Computed values

MgZn5Se4Te2 (P3m1, No. 156) by PBEsol+U => direction-averaged hole mass m_h (harmonic mean) 0.287 m_e
K5ClI4 (Immm) by GGA-PBEsol => direction-averaged hole mass m_h (harmonic mean) 1.143 m_e, isotropic shear modulus μ (Hill approximation) 6.69 GPa, Young's modulus (Voigt–Reuss–Hill average) 17.10 GPa, Hill-averaged Poisson ratio 0.278, longitudinal sound velocity v_l (polycrystalline) 2.679 km s⁻¹
ordered SnS1.5Te0.25Se0.25 (P3m1, No. 156) by optPBE-vdW => direction-averaged hole mass m_h (harmonic mean) 0.556 m_e, formation energy referenced to the P-3m1 phases of Sn2S3Se and Sn2S3Te 2.436 meV/atom
ordered SrSi0.5Ge0.5N2 (I-4, No. 82) by r²SCAN => direction-averaged hole mass m_h (harmonic mean) 1.302 m_e, highest zone-center phonon frequency of the computed cell 860.6 cm⁻¹, formation energy referenced to the I-42d phases of SrGeN2 and SrSiN2 4.983 meV/atom